PBEsol on HSE06 geometries run on cassiterite (SnO2), Zn incorporated on the Sn sublattice paired with F incorporated on the O sublattice (ZnSn–FO), charge 0, spin 1/2, about Cs symmetry, nucleus: Sn with 6 O at 2.03 to 2.09 Å, 4.8 Å from the atom with the most spin, mean of 2 alike (remark: the isotropic part lacks core polarization) finished: Fermi contact term of the ¹¹⁹Sn hyperfine interaction = 30.7 MHz, anisotropic part (A∥ − a)/2 of the ¹¹⁹Sn hyperfine interaction = -0.51 MHz